r2SCAN+rVV10 gives rock-salt scandium monocarbide an average volume per atom of 12.7 Å^3/atom. r2SCAN+rVV10 predicts that β-silver tetraiodocadmate (I-4, No. 82) has an average volume per atom of 36.4 Å^3/atom. r2SCAN+rVV10 predicts that Hg2CdZnS4 (I-4, No. 82) has an average volume per atom of 23.7 Å^3/atom. r²SCAN gives BaTh2As3 (P-3m1, No. 164) an average volume per atom of 30.2 Å^3/atom.